DFT results

1. LaB<sub>6</sub> [Pm-3m]: r²SCAN absorption cross section per unit volume of a small sphere in water from 400 to 700 nm 10 μm²/μm³, absorption cross section per unit volume of a small sphere in water from 700 to 1350 nm 26 μm²/μm³
2. Y<sub>2</sub>TiIr<sub>4</sub>Si<sub>3</sub> [P-4m2]: r²SCAN absorption cross section per unit volume of a small sphere in water from 400 to 700 nm 11 μm²/μm³, absorption cross section per unit volume of a small sphere in water from 700 to 1350 nm 5.8 μm²/μm³
3. Ta<sub>2</sub>CAs [R3m]: r²SCAN absorption cross section per unit volume of a small sphere in water from 400 to 700 nm 12 μm²/μm³, absorption cross section per unit volume of a small sphere in water from 700 to 1350 nm 7.1 μm²/μm³
4. Ca8RhAg2 [C2/m]: r²SCAN absorption cross section per unit volume of a small sphere in water from 400 to 700 nm 54 μm²/μm³, absorption cross section per unit volume of a small sphere in water from 700 to 1350 nm 6.2 μm²/μm³